DFT results

Calculations on orthorhombic Ga2In2IrCa (No. 51) with r²SCAN yield an absolute value of the nuclear quadrupole coupling constant of iridium of 60.7 MHz and a frequency of the uppermost Ir NQR line of 30.5 MHz.

Calculations on trigonal AuLaAs (No. 156) with r²SCAN yield an absolute value of the nuclear quadrupole coupling constant of gold of 70.9 MHz and a frequency of the uppermost Au NQR line of 35.4 MHz.

With r²SCAN, we obtain for tetragonal Zn5AgIr2Mg2 (No. 127) an absolute value of the nuclear quadrupole coupling constant of iridium of 211 MHz, a frequency of the uppermost Ir NQR line of 108 MHz and an electric field gradient (EFG) V_zz at silver nuclei of -1.28 ×10²¹ V/m².

With r²SCAN, we obtain for monoclinic CaIrF6·2H2O (No. 14) an absolute value of the nuclear quadrupole coupling constant of iridium of 851 MHz and a frequency of the uppermost Ir NQR line of 425 MHz.

With r²SCAN, we obtain for tetragonal ZnCuIrTi (No. 119) an absolute value of the nuclear quadrupole coupling constant of iridium of 307 MHz and a frequency of the uppermost Ir NQR line of 154 MHz.

Calculations on Sc3Ir2PdSn3 (P-62m) with r²SCAN yield an absolute value of the nuclear quadrupole coupling constant of iridium of 659 MHz and a frequency of the uppermost Ir NQR line of 329 MHz.

With r²SCAN, we obtain for Ca2IrCdN (P4/mmm) an absolute value of the nuclear quadrupole coupling constant of iridium of 806 MHz and a frequency of the uppermost Ir NQR line of 403 MHz.

Calculations on monoclinic SnAuSr (No. 12) with r²SCAN yield an absolute value of the nuclear quadrupole coupling constant of gold of 219 MHz and a frequency of the uppermost Au NQR line of 111 MHz.

With r2SCAN+U, we obtain for monoclinic OsNi2Na3O6 (No. 12) an absolute value of the nuclear quadrupole coupling constant of osmium of 151 MHz and a frequency of the uppermost Os NQR line of 76.3 MHz.

With r²SCAN, we obtain for tetragonal AlAuNi (No. 107) an absolute value of the nuclear quadrupole coupling constant of gold of 171 MHz and a frequency of the uppermost Au NQR line of 85.6 MHz.

With r²SCAN, we obtain for tetragonal HgLa2O2S2 (No. 137) an absolute value of the nuclear quadrupole coupling constant of mercury of 52.3 MHz and a frequency of the uppermost Hg NQR line of 26.2 MHz.

With r²SCAN, we obtain for MoPd9Au2 (P4/mmm) an absolute value of the nuclear quadrupole coupling constant of gold of 37.8 MHz and a frequency of the uppermost Au NQR line of 18.9 MHz.